DFT results

According to DFT-r2SCAN, silver neptunium oxide (Ag2NpO4) [C2/m] has a density of states effective mass for electrons of 11 mₑ, an effective conduction band density of states (300 K) of 8.8e+20 cm^-3, a separation between the lowest conduction band and the next one of the same spin of 0.01 eV, a mh of 4.8 mₑ, a hole density-of-states effective mass of 5.9 mₑ and a VB effective density of states at 300 K of 3.6e+20 cm^-3.

At the r²SCAN+rVV10 level, BaCaBiH [P4/nmm] shows a Ba 5p orbital occupancy per atom of 6.0, a mean energy of the filled barium 5p states measured from the valence band edge of -12.79 eV, a Bi 6s orbital occupancy per atom of 1.8, a mean energy of the filled bismuth 6s states measured from the valence band edge of -9.34 eV, a Bi 6p orbital occupancy per atom of 4.8 and a mean energy of the filled bismuth 6p states measured from the valence band edge of -0.70 eV.

At the r²SCAN+rVV10 level, Cs5USe5 [C2/m] shows a hole effective mass along the b axis of 1.0 mₑ, a hole effective mass along the c axis of 4.2 mₑ and a mh* (⊥ bc plane) of 15 mₑ.

According to DFT-r2SCAN, Zr2Cu2GeSiAs2 [P-4m2] has a wavelength of the reflectance dip of 400 nm and a reflectance at the local minimum of the reflection spectrum of 44 %.

According to DFT-r2SCAN, Y3MgAu4 [R-3m] has a wavelength of the reflectance dip of 410 nm and a reflectance at the local minimum of the reflection spectrum of 33 %.

According to DFT-r2SCAN, HfVFe [Imma] has a lightness (L*) of 82, a CIE 1976 a* coordinate of 0.00, a b* of 5 and a CIELAB chroma C* of 5.

According to DFT-r2SCAN, Al2CrS4 [Fd-3m] has an unscreened Drude plasma energy of 1.41 eV, a lowest plasmon energy ħω_pl of 1.11 eV, a transparency bandwidth above the plasmon resonance of 0.00 eV, a total solar absorptance of an opaque surface of 77 %, a luminous transmittance of a 10 nm thick film of 85 % and an average interband dielectric loss factor ε″ over the 800–2500 nm band of 3.2.

At the DFT-r2SCAN level, Ru2ZnB [Cmcm] shows a Drude plasma frequency of 4.47 eV, a √⟨v_F²⟩ of 4.56 ×10⁵ m/s, a product of resistivity and mean free path of 12.6 ×10⁻¹⁶ Ω m², a minimum plasma energy ħω_p of 2.79 eV, a plasma frequency along the direction where it is highest of 5.29 eV and a product of bulk resistivity and mean free path (ρ0λ) along the optimal axis of 8.55 ×10⁻¹⁶ Ω m².